Simulation summary

- NH2N* → NHN* + H* on Mo(111): RPBE//rev-vdW-DF2 activation barrier from the adsorbed reactant 0.72 eV
- the reaction acac* → CH3C(O)CHC(CH2)O* + H* on Ru(10-15), acac: acetylacetonate: r2SCAN+rVV10//rev-vdW-DF2 (remark: the same calculation in rev-vdW-DF2 missed its lab check) activation barrier from the adsorbed reactant 0.46 eV